Compound & Space group & Case & Method & E$_{surf}$ [J/m^2] \\
\hline
ReN2H & P63mc & (10-13) surface & r²SCAN+rVV10 & 2.22 \\